Simulation summary

chalcopyrite SnZnAs2 (I-42d) by SCAN (remark: doubtful: it includes the strain energy of another functional's geometry) -> E_form -0.2 eV per atom; vs expt.: formation enthalpy = -58.6 kJ/mol
cubic Mg2C (Fm-3m) by TM -> E_form 0.2 eV per atom
tetragonal AgCuCe2O2S2 (P-4m2), 1 + 1 superlattice by PBEsol -> E_form -1.9 eV per atom
tetragonal MgP2 (I4122) by RPA@r2SCAN -> E_form -0.5 eV per atom
orthorhombic Pt2Ni3Co3 (Pmmm), 1 + 1 superlattice by HSE06 (remark: doubtful: it includes the strain energy of another functional's geometry) -> E_form -0.3 eV per atom
orthorhombic Ga2HgZnNi2 (Pmmm), 1 + 1 superlattice by WC -> E_form -0.2 eV per atom
tetragonal InAlMn6Cr4 (P4/mmm), 1 + 1 superlattice by MACE-MPA-0 (machine-learned potential) -> E_form 0.0 eV per atom
TiAlB4 (P6/mmm), 2 + 2 superlattice by HSE06 (remark: doubtful: it includes the strain energy of another functional's geometry) -> E_form -0.6 eV per atom
Zr2Ti2IrCu (Pmm2), 2 + 2 superlattice by r2SCAN+SOC -> E_form -0.4 eV per atom
rhombohedral RhNaSe2 (R-3m) by PET-OMat-S (machine-learned potential) -> E_form -0.7 eV per atom
CoIrNiPtCu6 (Pm), 1 + 1 superlattice by PBEsol -> E_form 0.0 eV per atom
Pb3SnSe2S2 (Pmm2), 1 + 1 superlattice by PBEsol -> E_form -0.5 eV per atom
2H-CuYO2 (P63/mmc) by MACE-MPA-0 (machine-learned potential) -> E_form -2.5 eV per atom
Ti2Co3Ir3 (R-3m), 1 + 1 superlattice by r2SCAN (remark: doubtful: a missing or small moment may come from starting with too little spin, or none) -> E_form -0.4 eV per atom
γ'-MoC by rSCAN (remark: doubtful: it includes the strain energy of another functional's geometry) -> E_form -0.1 eV per atom; vs expt.: MoC (phase not stated): formation enthalpy = -2 kcal/mol (298 K)
orthorhombic IrHfSi (Pnma) by r2SCAN -> E_form -1.2 eV per atom